DFT results

Task: estimate the transition-state theory on HSE06-D3(BJ)//r2SCAN+rVV10 with a ωB97M-V cluster correction result for the etch step (*Ge)GeH(OH)2 + H2O(g) → *GeH + GeH(OH)3(g) (H2O breaking the last Ge-Ge back bond) on Ge(111) surface with each topmost Ge atom bonded to one H atom (1.25 nm² surface cell) (remark: r2SCAN+rVV10 missed its lab check on barriers).
Answer: log10 of the rate of crossing the barrier in s⁻¹ (from the gas at 1 Torr, per free site, 25 °C) -20.5, log10 of the rate of crossing the barrier in s⁻¹ (from the gas at 1 Torr, per free site, 250 °C) -10.6, log10 of the rate of crossing the barrier in s⁻¹ (from the gas at 1 Torr, per free site, 600 °C) -5.3, log10 of the rate constant of crossing the barrier in s⁻¹ (from the adsorbed state, 25 °C) -15.5, log10 of the rate constant of crossing the barrier in s⁻¹ (from the adsorbed state, 250 °C) -3.5 and log10 of the rate constant of crossing the barrier in s⁻¹ (from the adsorbed state, 600 °C) 3.0

Task: estimate the HSE06 result for Zr on La's site next to interstitial O in hexagonal La2O3 in P-3m1 (charge 0, spin 1/2, about Cs symmetry, nucleus: O with 1 O at 2.12 Å and 5 La at 2.42 to 2.99 Å, with the most spin) (remark: this charge is never the stable one).
Answer: isotropic ¹⁷O hyperfine coupling a -104 MHz, axial ¹⁷O hyperfine coupling b (A∥ = a + 2b) -77.6 MHz, quadrupole coupling eQVzz/h of ¹⁷O -7.96 MHz, field-gradient asymmetry η 0.12, net spin on the atom (in its Voronoi cell) 0.499 electrons and net s spin on the atom (in its PAW sphere) 0.016 electrons

Q: What does DD-RSH-CAM give for substitutional phosphorus on the selenium site (P_Se) in ordered Mg0.25Zn0.75Se in P-43m, cubic (alloy with ordered site occupancies) (remark: this method missed its lab check on levels)?
A: The zero phonon line (electron capture at charge 0) is 2.26 eV, the relaxation energy (electron capture at charge 0) is 0.53 eV, the mean phonon energy (electron capture at charge 0) is 32 meV, the lower bound on the Huang Rhys factor (electron capture at charge 0) is 16.8, the classical barrier to nonradiative capture (electron capture at charge 0) is 1.41 eV and the emission peak if radiative (electron capture at charge 0) is 1.73 eV.

Task: estimate the LAK on r2SCAN geometries result for an O atom (bonded to 4 In; to 4 In and 1 Ga without the defect; 2.70 Å from the defect) at an O vacancy holding one H (charge +1; as H on metal; the missing O was bonded to 1 In and 2 Ga; nearest metals Ga at 1.9 Å, Ga at 2.5 Å, In at 2.6 Å, In at 2.9 Å and Ga at 3.6 Å) in amorphous In-Ga-O with In:Ga = 2:1 (remark: such values missed their lab check; a learned potential made the glass).
Answer: quadrupole coupling C_Q of ¹⁷O 2.09 MHz

Task: estimate the optB88-vdW//rev-vdW-DF2 result for the reaction SiH2Cl2* → SiH2Cl* + Cl* on Si-terminated MnP-type RhSi(011) (axes b < a < c) precovered with 8.8 Cl per nm² (surface cell area 1.58 nm²) (remark: the same calculation in rev-vdW-DF2 missed its lab check on clean surfaces' barriers; the layer rearranges into a higher form than its reference, and a lower one may exist; an adsorbed state may be short-lived).
Answer: reverse activation barrier from the separately adsorbed products 1.57 eV

Task: estimate the PBEsol + non-self-consistent spin-orbit coupling on rescaled r2SCAN geometries result for a free-standing (010) slab, 2.48 nm thick, of ZrSi2 in Cmcm, orthorhombic (16 atomic layers, Si termination top and bottom, bulk-truncated d12(Si–Zr) = 2.14 Å).
Answer: density of states at the Fermi level 0.379 states/(eV atom)

Task: estimate the ωB97X-D3(BJ) result for the pre-reactive complex of the abstraction Ta(CH3)3Cl2 + F → Ta(CH2)(CH3)2Cl2 + HF in the gas phase (spin doublet).
Answer: entropy at 298 K and 1 bar relative to the separated reactants -112.1 J/(mol K), Ta-F distance (additional bond between the two reactants) 1.88 Å, Ta-F Mayer bond order (additional bond between the two reactants) 1.04, total Hirshfeld charge on the first reactant's atoms 0.22 e and net spin population on the first reactant's atoms 0.99

Task: estimate the r2SCAN+rVV10 result for a SnSSe/ZrSe2 van der Waals bilayer in AbC AbC stacking, upper SnSSe layer with Se facing ZrSe2, S facing vacuum and Sn in between (bottom-up stacking notation, uppercase anions, strained into a commensurate 1×1 cell) (remark: not checked against measurements).
Answer: valence band maximum relative to the vacuum above (at Γ) -6.222 eV, share of the valence band maximum on layer 1 from the bottom 99 %, share of the valence band maximum on layer 2 from the bottom 1 %, conduction band minimum relative to the vacuum above (at M) -5.563 eV, share of the conduction band minimum on layer 1 from the bottom 70 % and share of the conduction band minimum on layer 2 from the bottom 30 %

Task: estimate the DD-PBE0 on HSE06 geometries result for O on N's site next to Zr on Al's site in wurtzite AlN in P63mc (charge +1, spin 1/2, about Cs symmetry, nucleus: Al with 4 N at 1.88 to 1.90 Å, 3.28 Å from the atom with the most spin, mean of 2 alike) (remark: the isotropic part lacks core polarization).
Answer: isotropic ²⁷Al hyperfine coupling a 3.87 MHz and axial ²⁷Al hyperfine coupling b (A∥ = a + 2b) 0.76 MHz

Q: What does r²SCAN give for substitutional nitrogen on the oxygen site (N_O) in ordered Hf0.5Zr0.5O2 in Pc, monoclinic (at an O site coordinated by 2 Hf and 2 Zr (mean distance 2.19 Å), magnetic moment 0 μB in charge state +5 and 1 μB in charge state +4, metastable configuration in charge state +5) (remark: it has rearranged away from the named sites; one charge is never the lowest (negative U); an unsure charge correction; one charge would lose its carrier to a band; a lower structure may be missing; the host itself traps this carrier about as well; this method missed its lab check)?
A: The transition level above valence band (+5/+4) is -0.36 eV and the transition level below conduction band (+5/+4) is 4.83 eV.

Task: estimate the r²SCAN result for boron trapped by the gold vacancy in AuAl2 in Fm-3m, cubic (B coordinated by 8 Al).
Answer: Bader charge of B -2.96 e and Bader volume of B 25.7 Å³

Q: What does HSE06 on r2SCAN+rVV10 geometries give for Ti-doped orthorhombic Pbcn Hf0.5Zr0.5O2 with 12.5% of cation sites doped (epitaxially strained to the (001) plane of the polar phase at 0% biaxial strain, in its own lowest-energy orientation, single Hf14Zr14Ti4O64 SQS) (remark: not checked against measurements)?
A: The theoretical band gap (counting any defect levels) is 4.93 eV.